When adsorbed atomic O on the (110) surface of RuAl (Pm-3m) (unreconstructed, with the step along [1-11], on the vicinal (5 4 -1) surface with terraces 10.9 Å wide, one O per 10.3 Å of step, with O at the step, bonded to 1 Al of the step's edge, 1 Ru of the step's edge and 1 Ru of the step's foot) is calculated with GGA-PBEsol, the height above the unrelaxed step edge is 0.18 Å, the offset from the unrelaxed step edge towards the lower terrace is 1.13 Å and the shortest O-Al distance is 1.79 Å.

When adsorbed atomic H on the (111) surface of Al (Fm-3m) (unreconstructed, with the B step (close-packed, with a triangular microfacet), on the vicinal (332) surface with terraces 13.1 Å wide, one H per 8.5 Å of step, with H at the step, bonded to 1 Al of the terrace and 1 Al of the step's edge) is calculated with GGA-PBEsol, the height above the unrelaxed step edge is -0.92 Å, the offset from the unrelaxed step edge towards the lower terrace is 1.89 Å and the shortest H-Al distance is 1.87 Å.

We ran GGA-PBEsol on the solute Sb on the (111) surface of cubic copper (Fm-3m) (substitutional Sb on a first-layer Cu site at the base of the {100}-microfaceted (A) step of unreconstructed (557), terrace width 12.4 Å, Sb spacing 7.6 Å along the step) and found that its height above the unrelaxed step edge is -1.46 Å, its offset from the unrelaxed step edge towards the lower terrace is 1.66 Å and its shortest Sb-Cu distance is 2.50 Å.

When adsorbed atomic P on the (0001) surface of Ru (P63/mmc) (unreconstructed, with the B step (close-packed, with a triangular microfacet), on the vicinal (01-19) surface with terraces 10.5 Å wide on average, between A and B steps in turn, one P per 8.1 Å of step, with P at the step, in an hcp hollow, bonded to 1 Ru of the step's edge and 2 Ru of the terrace) is calculated with GGA-PBEsol, the height above the unrelaxed step edge is 1.56 Å, the offset from the unrelaxed step edge towards the lower terrace is -1.52 Å and the shortest P-Ru distance is 2.28 Å.

When adsorbed atomic C on the (111) surface of cubic iridium (Fm-3m) (C adsorbed at the close-packed B step (triangular microfacet) of unreconstructed stepped (332) with 12.5 Å wide terraces, coordinated to 1 edge Ir, one adsorbate every 8.1 Å along the step) is calculated with GGA-PBEsol, the height above the unrelaxed step edge is 1.52 Å, the offset from the unrelaxed step edge towards the lower terrace is 0.85 Å and the shortest C-Ir distance is 1.72 Å.